Calculations on La–Si–Al–O glass (18.9 at.% La, 11.3 at.% Si, 7.5 at.% Al and 62.3 at.% O) with a learned potential yield a dens. of 4.687 g/cm^3, a number density n of 68.20 atoms/nm³ and a mean cation co-ordination number of 5.661.
With r2SCAN with HSE06's shift, we obtain for Zr–Hf–Al–O–N glass (14.7 at.% Zr, 11.8 at.% Hf, 10.3 at.% Al, 52.4 at.% O and 10.7 at.% N) (remark: a learned potential made the glass) a calculated optical band gap (Tauc) of 3.98 eV and an optical constant n at 633 nm of 2.165.
Calculations on GeTeSe glass (atomic ratio Ge:Te:Se = 48:32:20) with r2SCAN+rVV10 (remark: a learned potential made the glass) yield a dens. of 5.235 g/cm^3, a Young's modulus of elasticity of 28.9 GPa, an average coordination number of 2.98, an avg. bond length of 2.638 Å and an E_form of -0.00666 eV atom⁻¹.
Calculations on CoCrB glass (atomic ratio Co:Cr:B = 83:5:12) with r2SCAN (remark: a learned potential made the glass) yield a dens. of 8.449 g/cm^3, an average coordination number of 12.3, an avg. bond length of 2.456 Å and an E_form of 0.0917 eV atom⁻¹.